Formula; Space group; System; Functional; Remark; Result
the reaction Ir(hfac)(CO)2* → Ir(CF3C(O)CC(CF3)O)(CO)2* + H* on Ir(111) precovered with 15.5 Zn per nm²; -; 1.61 nm² cell, hfac: hexafluoroacetylacetonate; rev-vdW-DF2; "this method missed its lab check on clean surfaces' barriers; it binds differently on the clean surface"; transition-state destabilization relative to the clean surface, both energies referenced to the gas (positive = less stable) 2.95 eV
amorphous In-Ga mixed oxide with a molar In-to-Ga ratio of 2:1; -; O atom (bonded to 2 In and 1 Ga at 1.85 to 2.15 Å), defect-free, melt-quenched sample 5; DFT (r2SCAN); "such values missed their lab check; a learned potential made the glass"; "¹⁷O QCC (C_Q) 5.98 MHz; asymmetry parameter of the nuclear quadrupole interaction 0.16"
amorphous phase of Al3O3N; -; reaction Al-O + HCl → Al-Cl + H-O of one molecule with one Al-O bond, a single 1.76 Å bond taken as typical, Al under attack has 2 Al–O and 2 Al–N bonds, leaving O bridges 3 Al with angles of 93° and 137° to the attacked bond; rev-vdW-DF2 on r2SCAN+rVV10 geometries; "not checked against measurements; a learned potential made the glass; the search is unsure in glasses with a metal"; ΔE(free molecule + empty glass → pre-reaction complex) 3.57 eV
hydroxylated (-111) surface of monoclinic HfO2 with 2.3 terminal OH/nm² and 2.3 bridging OH/nm²; -; band of the C-C stretch of CH3 bonded to C (2 modes per cell) at the reacting site after the step O-H* + AlEt3 → O-AlEt2* + C2H6, cell area 1.3 nm²; r2SCAN+rVV10; "such values missed their lab check in r2SCAN+rVV10; the product may have lower forms"; "harmonic wavenumber of the lowest mode in the band 1000 cm⁻¹; max. harmonic freq. in the band 1008 cm⁻¹"
2H-MoSe2; -; Pd interstitial defect (Pd_i), μi = μi(pure element) for every species; rev-vdW-DF2 with HSE06 band edges; "a lower state may be missing; not checked against measurements"; "energy of defect formation with the Fermi level at the gap centre 1.40 eV; favoured charge state with the Fermi energy at the middle of the band gap 0.00 e"
amorphous In-Ga-Zn-O (In:Ga:Zn = 5:1:6); -; "Zn atom (bonded to 5 O; 3.99 Å from the defect) at an O vacancy (charge +2; the missing O was bonded to 4 Zn; nearest metals Zn at 2.0 Å, Zn at 2.1 Å, Zn at 2.1 Å, Zn at 2.3 Å and Ga at 3.3 Å)"; DFT (r2SCAN); "such values missed their lab check; a learned potential made the glass; the sign means little, as η is near 1"; "⁶⁷Zn quadrupolar coupling constant C_Q -20.1 MHz; asymmetry parameter of the nuclear quadrupole interaction 0.91"
H transfer to the surface (Nb(CH3)3Cl2* → Nb(CH2)(CH3)2Cl2* + H*) on the Si-terminated NbSi2(10-12) slab with a preadsorbed Cl layer of 7.8 atoms nm⁻²; -; surface cell area 1.53 nm²; harmonic transition-state theory on optB88-vdW//rev-vdW-DF2; "the same calculation in rev-vdW-DF2 missed its lab check on clean surfaces' barriers; the surface itself rearranges; an adsorbed state may be short-lived; the layer has a lower arrangement that the search missed; the layer rearranges into a higher form than its reference, and a lower one may exist; may be too fast, as any rise to the separated fragments isn't counted"; "200 °C forward rate constant, log10(k/s⁻¹) -12.9; 300 °C forward rate constant, log10(k/s⁻¹) -9.3; 400 °C forward rate constant, log10(k/s⁻¹) -6.8"
amorphous InGaZnO4 generated with a cooling rate of 3 K/ps; -; O atom (neighbours Ga at 1.81 Å (which has 4 O), In at 2.05 Å (5 O), In at 2.13 Å (6 O)), defect-free, melt-quenched sample 7, broadened by 1 eV, energy scale aligned to the experimental peak of ZnO; r2SCAN with a full core hole; "not checked against measurements; a learned potential made the glass"; height of the only peak in the O K-edge absorption cross-section 1.25 Mb
amorphous phase of Nb2O5; -; reaction Nb-O + H2S → Nb-SH + H-O of one molecule with one Nb-O bond, at one 1.83 Å Nb–O bond picked for a low product, with the attacked Nb bonded to 5 O, and the leaving O to 2 Nb at 109° to the bond, with the molecule next to it before reaction; r2SCAN+rVV10; a learned potential made the glass; "distance between the attacked Nb and the leaving O 1.84 Å; Nb–S distance (attacked atom to the molecule's S) 2.68 Å; interatomic distance between the reacting molecule's S and the migrating H 1.36 Å; O···H distance (leaving atom to transferred atom) 2.48 Å"
wurtzite AlN; P63mc; Ni substituting for Al (NiAl), charge 0, spin 3/2, about C3v symmetry, nucleus: Al with 4 N at 1.88 to 1.90 Å, 3.08 Å from the atom with the most spin, mean of 3 alike; hybrid DFT (HSE06); the isotropic part lacks core polarization; "smallest-magnitude principal value of the ²⁷Al hyperfine tensor -0.56 MHz; aluminum-27 A-tensor principal value ranked second by magnitude 0.96 MHz; principal ²⁷Al hyperfine coupling of largest magnitude -1.18 MHz"
Al3Nb; I4/mmm; D0₂₂, uniaxial tension along [101], other stresses relaxed; DFT (r2SCAN); -; Young's modulus E in the linear elastic regime 272 GPa
Si-H oxidation in Si(SiH3)(SnH3)(OH)-H (SiGeSn model cluster) by CH3COOOH(aq); -; extra explicit H2O: 3, etchant: 1 mol/L, reaction type: multistep oxidation; ωB97M-V/C-PCM//B3LYP-D4; "this method missed its lab check; the change with temperature is unreliable"; base-10 logarithm of the per-bond Eyring rate in s⁻¹ at 80 °C and an etchant concentration of 1 mol L⁻¹ -4.8
amorphous In-Ga mixed oxide with a molar In-to-Ga ratio of 1:2; -; 108 O atoms, defect-free, melt-quenched sample 6; DFT (r2SCAN); "not checked against measurements; a learned potential made the glass"; "std dev of initial-state ΔBE(O 1s) over atomic sites 0.37 eV; lowest O 1s binding energy relative to the mean over O atoms (initial state) -0.87 eV; most positive initial-state O 1s chemical shift from the average binding energy of these oxygen atoms 0.96 eV"
Pt(111)/wz-Al0.67Sc0.33N(0001)/Pt(111) heterostructure under short-circuit conditions; -; 8 cation planes thick, ordered alloy with zigzag chains of the rarer cation, fcc Pt strained to fit the film, abrupt single-domain model, with Al in place of the metal of the electrode's first plane at its top interface, polarized toward the top interface, at the interface that the polarization points away from; r2SCAN+rVV10; "not checked against measurements; an electrode reconstructed"; "N(film)–Pt(electrode) contacts per unit interface area 10.9 per nm²; minimum distance between N in the film and Pt in the electrode 2.09 Å; interatomic distance averaged over N(film)···Pt(electrode) contacts 2.12 Å; Sc(film)–Pt(electrode) contacts per unit interface area 14.5 per nm²; minimum distance between Sc in the film and Pt in the electrode 2.65 Å; interatomic distance averaged over Sc(film)···Pt(electrode) contacts 3.31 Å"
the reaction AlH2(iPr-amd)* → AlH(iPr-amd)* + H* on Al-terminated Ni2Al3(10-11); -; iPr-amd: N,N'-diisopropylacetamidinate; harmonic transition-state theory on r2SCAN+rVV10//rev-vdW-DF2; the same calculation in rev-vdW-DF2 missed its lab check on barriers; "200 °C forward rate constant, log10(k/s⁻¹) 9.6; 300 °C forward rate constant, log10(k/s⁻¹) 10.6; 400 °C forward rate constant, log10(k/s⁻¹) 11.3; log10 kb (s⁻¹ per site, unit coverages) at 300 °C 5.8; log10 of the reactive sticking probability at 300 °C 0.0"
surface reaction CH3F* → CH3* + F* over θ-CuAl2(101) (Al/Cu termination); -; -; harmonic transition-state theory on rev-vdW-DF2; this method missed its lab check on barriers; "200 °C forward rate constant, log10(k/s⁻¹) 8.8; 300 °C forward rate constant, log10(k/s⁻¹) 9.5; 400 °C forward rate constant, log10(k/s⁻¹) 9.9; log10 kb (s⁻¹ per site, unit coverages) at 300 °C -9.4; log10 of the reactive sticking probability at 300 °C -2.9"
In2O3 (amorphous); -; "O atom (bonded to 3 In; 3.27 Å from the defect) (the lower in coupling of 2 such) at interstitial H (charge -1; as a hydroxyl; nearest metals In at 2.7 Å, In at 2.8 Å, In at 2.9 Å, In at 3.2 Å and In at 3.7 Å)"; HSE06 on r2SCAN geometries; "such values missed their lab check; a learned potential made the glass; metals trap two of the electrons, and in HSE06 such forms are almost never as stable as charge +1"; ¹⁷O QCC (C_Q) 6.53 MHz
Si-substituted Pbca Hf0.25Zr0.75O2 (antipolar orthorhombic), Si/(all cations) = 3.12%; -; zero stress, one Zr24Hf7SiO64 special quasirandom structure (SQS); HSE06 on r2SCAN+rVV10 geometries; not checked against measurements; "highest occupied level relative to that of the polar Pca2_1 phase, aligned at the anions 0.04 eV; E_CBM − E_CBM(polar Pca21 phase), aligned at the anions -0.24 eV"
diffusion of the pair of substitutional S and a vacancy on Si sites along the coincidence interface of C54 TiSi2(001) with N-terminated wurtzite AlN(000-1); -; supercell of 4:9 surface unit cells, 0.1° in-plane rotation, 2.5% and 1.9% strain applied to AlN, indexed with a < b < c; DFT (r2SCAN); "this method missed its lab check; an idealized interface"; segregation energy relative to the same defect in bulk TiSi2 (negative = favourable) -2.09 eV
ZrHfO4; Pc; Y substituting for Zr complexed with La substituting for Zr (YZr–LaZr), alloy with ordered site occupancies, energetically preferred defect structure taken separately for each charge; DFT (r2SCAN); not checked against measurements; "P_min (q = 0), lowest principal value of the elastic dipole tensor Pij (P > 0 for expansion) 13.4 eV; intermediate principal elastic dipole component, charge 0 (sign convention: positive = expansive) 29.9 eV; largest principal value of the elastic dipole tensor in charge state 0 (positive for lattice expansion) 36.4 eV"
CdF2 (111) surface; -; reaction Cd* + 2 F* + Hacac(g) → Cd vacancy + CdF(acac)(g) + HF(g) at a top Cd atom (originally bonded to 7 F), 1.50 nm² surface cell; r2SCAN+rVV10; this method missed its lab check on which materials etch; overall reaction energy, normalised to the number of atoms removed 4.41 eV
an O vacancy with added 2 H near the interface of amorphous HfO2 on amorphous Al2O3; -; 0.1 Å into the amorphous Al2O3 from interface 1; HISS; "one site in one model; includes a wider rearrangement of the stack; not checked against measurements"; "E_bind(2 H) referenced to free atoms, positive for binding, q = +1 for both initial and final states 4.07 eV; E_bind(2 H) referenced to free atoms, positive for binding, q = 0 for both initial and final states 5.97 eV; passivation energy gain relative to 2 free H atoms (positive = bound), for the Fermi level at EC in a-HfO2 5.97 eV"
OH/H-terminated Ge(100)-(2×1) (one of each per dimer, all OH on the same side of the dimer row); -; "surface O atom (bonded to Ge, and to Ti of the adsorbate; level with the adsorbate-free surface's top heavy atom) beside the adsorbed product of the step O-H* + TiCl4 → O-TiCl3* + HCl, θ = 0.78 nm⁻²"; r2SCAN+rVV10; the product may have lower forms; "O–Ge bond length 1.83 Å; distance from surface O to the bonded Ti atom of the adsorbate 1.73 Å"
TiC; Fm-3m; vacancy-mediated migration of Cd, substituting for Ti, as a complex with a vacant Ti site; RPBE on r2SCAN geometries; "not checked against measurements; a lower path may be missing; activation energies built on it missed their lab check"; "3D migration barrier 4.55 eV; maximum saddle-point energy of the dopant-moving jumps, with the lowest dopant–vacancy pair as zero 4.46 eV"